First-principles data

crystal	case	functional	remark	log10 of net reaction events per site per second at 150 °C, disregarding competing reactions	log10 of net reaction events per site per second at 250 °C, disregarding competing reactions	log10 of net reaction events per site per second at 350 °C, disregarding competing reactions	log10 of net reaction events per site per second at 450 °C, disregarding competing reactions
amorphous Si₃N₄ with F and NH surface densities of 4.3 and 4.3 nm⁻², respectively	reaction N-H* + Mo(PhEt)2 → N-Mo(PhEt)(PhEt·H)* (Mo(PhEt)2 = bis(ethylbenzene)molybdenum), A = 1.16 nm², P = 10 Pa	transition-state theory on optB88-vdW//r2SCAN+rVV10	r2SCAN+rVV10 missed its lab check on sticking probabilities; a lower path may exist; a structure isn't fully relaxed; crowded by its periodic images; its edge-sharing tetrahedra may be unusually reactive; one patch of a glass that a learned potential made; the product can fall back, so it assumes a further step that takes 1 s; the slab has a lower form; with estimated vibrations	-15.6	-15.6	-15.7	-15.7